DFT results

Q: What does HISS give for B7N4P3 (Cm, no. 8)?
A: The theoretical smallest direct gap is 1.819 eV.

Task: estimate the r²SCAN+SOC result for the (001) surface of SiSn (I213) (3.6 Å film, hydrogen-capped).
Answer: theoretical smallest direct gap 2.272 eV

Task: estimate the HSE result for the (001) surface of RbLiBr2 (P4/nmm) (9.6 Å film).
Answer: theoretical smallest direct gap 5.411 eV

Task: estimate the HSE result for RbLuO2 (P63/mmc, no. 194).
Answer: theoretical smallest direct gap 5.115 eV

Task: estimate the HSE result for a (100)-oriented Cd3Zn2S5 surface (C2, no. 5) (4.5 Å thick).
Answer: theoretical smallest direct gap 3.300 eV

Q: What does HSE give for a (100)-oriented Ga3Al2P4Sb surface (Imm2, no. 44) (7.9 Å thick)?
A: The theoretical smallest direct gap is 1.586 eV.

Task: estimate the r²SCAN result for Cs2PdS2 (Immm).
Answer: theoretical smallest direct gap 1.663 eV

Task: estimate the HISS result for TiSn2S2Se4 (C2/m, no. 12).
Answer: theoretical smallest direct gap 1.458 eV

Task: estimate the HSE result for a (010)-oriented Cd3HgS3Se surface (Cm, no. 8) (10.4 Å thick).
Answer: theoretical smallest direct gap 2.206 eV

Q: What does HISS give for the (11-20) surface of CsIF6 (R-3) (12.2 Å film)?
A: The theoretical smallest direct gap is 5.790 eV.

Task: estimate the r²SCAN result for a (100) film of Fr2SnI4 (about 12 Å thick (on the ordered crystal's own axes), with Br for the outermost I).
Answer: theoretical smallest direct gap 1.744 eV

Q: What does HSE give for a (11-20)-oriented BaSrNCl surface (R3m, no. 160) (3.9 Å thick)?
A: The theoretical smallest direct gap is 1.743 eV.

Q: What does HSE06@PBE give for a two-dimensional structure of Sn3S4Se2 (C2/m, no. 12) (thickness of 2 layers)?
A: The theoretical smallest direct gap is 1.641 eV.

Task: estimate the HSE result for a two-dimensional structure of WMoO6 (Pm, no. 6) (thickness of 2 layers).
Answer: theoretical smallest direct gap 2.986 eV

Q: What does HSE12s give for CaAg2GeS4 (I222, no. 23)?
A: The theoretical smallest direct gap is 1.835 eV and the hole mass (harmonic mean over directions) is 0.409 m_e.

Q: What does LDA give for Sr2OPo (P4/nmm, no. 129)?
A: The theoretical smallest direct gap is 1.760 eV.

Q: What does r²SCAN give for the (001) surface of LaTaO4 (I41/a) (11.5 Å film)?
A: The theoretical smallest direct gap is 4.869 eV.

Task: estimate the HSE result for a (100)-oriented Cd2Zn3Se5 surface (I-4m2, no. 119) (4.1 Å thick).
Answer: theoretical smallest direct gap 2.892 eV

Q: What does HSE give for a (11-20)-oriented In3Ga2P4Sb surface (R3m, no. 160) (8.2 Å thick)?
A: The theoretical smallest direct gap is 1.860 eV.

Q: What does HLE17 give for CsKPdH2 (I4mm, no. 107)?
A: The theoretical smallest direct gap is 2.149 eV.

Task: estimate the HSE result for W2RuSe4 (P-1, no. 2).
Answer: theoretical smallest direct gap 1.111 eV

Q: What does HSE give for a (11-20)-oriented SrRh2O6 surface (P-31m, no. 162) (5.2 Å thick)?
A: The theoretical smallest direct gap is 2.029 eV and the largest spin moment on one atom is 0.000 μB.

Task: estimate the HSE06+D3 result for a two-dimensional structure of InBiS (C2/m, no. 12) (thickness of 2 layers).
Answer: theoretical smallest direct gap 1.579 eV

Task: estimate the sX-LDA result for a (100)-oriented film of strontium trisulfide (~13 Å thick, outermost S replaced by Te).
Answer: theoretical smallest direct gap 1.716 eV